{"formula": "LaZnSbO", "sg": "P4/nmm", "case": "O on Sb's site", "xc": "DD-RSH-CAM", "remark": "further charges may be stable", "(-1/+1) CTL above the VBM [eV]": 0.39, "(-1/+1) CTL below the CBM [eV]": 0.40}
{"formula": "barium zinc oxide (BaZnO₂)", "sg": "P3₁21", "case": "lanthanum replacing barium", "xc": "DD-RSH-CAM", "remark": "further charges may be stable", "(-1/+1) CTL above the VBM [eV]": 5.30, "(-1/+1) CTL below the CBM [eV]": 0.15}
{"formula": "γ-tantalum oxide nitride", "case": "oxygen interstitial", "xc": "HSE", "(0/+2) CTL above the VBM [eV]": 1.65, "(0/+2) CTL below the CBM [eV]": 1.72, "(-2/0) CTL above the VBM [eV]": 3.18, "(-2/0) CTL below the CBM [eV]": 0.19}
{"formula": "CdHgO₂", "sg": "C2/m", "case": "mercury interstitial", "xc": "r²SCAN with HSE06 band edges", "remark": "further charges may be stable; The perfect crystal gains by a distortion that a defect or a carrier set off in another calculation, so it is probably unstable at 0 K, and these numbers are for the undistorted form", "(0/+2) CTL above the VBM [eV]": 1.33, "(0/+2) CTL below the CBM [eV]": 0.60}
{"formula": "2H-moly disulfide", "case": "complex of hydrogen at an interstitial site and rhenium replacing molybdenum", "xc": "HSE", "(0/+2) CTL above the VBM [eV]": 0.29}
{"formula": "diamond (carbon)", "case": "complex of phosphorus on a lattice site and phosphorus on a lattice site", "xc": "r²SCAN", "remark": "P_C–P_C(0) is lower with its parts further apart; P_C–P_C(-1) is lower with its parts further apart", "(-1/0) CTL above the VBM [eV]": 4.36}
{"formula": "GaInCu₂Te₂Se₂", "sg": "C2", "case": "fluorine replacing selenium", "xc": "HSE", "(-1/+1) CTL above the VBM [eV]": 0.73, "(-1/+1) CTL below the CBM [eV]": 0.24}
{"formula": "chalcopyrite SnBeAs₂", "case": "arsenic interstitial", "xc": "HSE", "(0/+1) CTL above the VBM [eV]": 0.27, "(0/+1) CTL below the CBM [eV]": 1.07, "(-1/0) CTL above the VBM [eV]": 0.71, "(-1/0) CTL below the CBM [eV]": 0.63}
{"formula": "IrSbTe", "sg": "P2₁3", "case": "vacant antimony site", "xc": "HSE", "(-1/0) CTL above the VBM [eV]": 0.79, "(-1/0) CTL below the CBM [eV]": 0.47, "(-2/-1) CTL above the VBM [eV]": 0.92, "(-2/-1) CTL below the CBM [eV]": 0.34}
{"formula": "GaCdCuS₃", "sg": "Cm", "case": "vacant copper site", "xc": "HSE", "remark": "further charges may be stable", "(-1/0) CTL above the VBM [eV]": 0.07, "(-1/0) CTL below the CBM [eV]": 1.35}
{"formula": "Zn₃MgO₄", "sg": "Pmn2₁", "case": "vacant magnesium site", "xc": "HSE", "(+1/+2) CTL above the VBM [eV]": 0.69, "(+1/+2) CTL below the CBM [eV]": 2.52}
{"formula": "monoclinic HfO2", "sg": "P21/c", "case": "Nb on Hf's site next to interstitial O", "xc": "r²SCAN", "(+2/+3) CTL above the VBM [eV]": -0.19}